Q: What does r2SCAN-D4//ωB97X-D3(BJ) give for gaseous MoCl(NMe2) (name: chloro(dimethylamido)molybdenum) (remark: not checked against measurements; a ground state's spin is unsure)?
A: The adiabatic electron affinity is 1.01 eV and the first VDE of the corresponding monoanion is 1.28 eV.

Q: What does r2SCAN-D4//ωB97X-D3(BJ) give for gaseous Cu(acac)(NCMe) (name: (acetonitrile)(acetylacetonato)copper) (remark: not checked against measurements; the ion is at best metastable; a dipole-bound anion wouldn't show in this basis)?
A: The adiabatic electron affinity is 0.06 eV.

Q: What does PBE0-D3(BJ)//ωB97X-D3(BJ) give for gaseous Si(tBu)Cl3 (name: (tert-butyl)trichlorosilane) (remark: this method's mean absolute error is over its lab check's limit)?
A: The adiabatic electron affinity is 0.30 eV.

Q: What does ωB97M-V//ωB97X-D3(BJ) give for gaseous Mo(O)Me (name: methyloxomolybdenum) (remark: not checked against measurements; a ground state's spin is unsure)?
A: The adiabatic electron affinity is 1.08 eV and the first VDE of the corresponding monoanion is 1.08 eV.

Task: estimate the B2GP-PLYP-D3(BJ)//ωB97X-D3(BJ) result for gaseous ZnEt2(NH3) (name: amminediethylzinc) (remark: not checked against measurements; more diffuse functions might bind the anion more; the ion is at best metastable; a dipole-bound anion wouldn't show in this basis).
Answer: adiabatic electron affinity (anion is a weakly bound complex of fragments) -0.59 eV

Task: estimate the B2GP-PLYP-D3(BJ)//ωB97X-D3(BJ) result for gaseous nacnac (name: the neutral radical of the N,N'-dimethyl-2,4-pentanediiminato ligand) (remark: spin-contaminated).
Answer: adiabatic electron affinity 1.85 eV

Task: estimate the B2GP-PLYP-D3(BJ)//ωB97X-D3(BJ) result for gaseous SiCl2Br2 (name: dibromodichlorosilane) (remark: not checked against measurements).
Answer: adiabatic electron affinity 1.04 eV and first VDE of the corresponding monoanion 2.81 eV

Task: estimate the ωB97M-V//ωB97X-D3(BJ) result for gaseous Zr(NMe2)3 (name: tris(dimethylamido)zirconium) (remark: not checked against measurements; more diffuse functions might bind the anion more).
Answer: adiabatic electron affinity 0.08 eV and first VDE of the corresponding monoanion 0.06 eV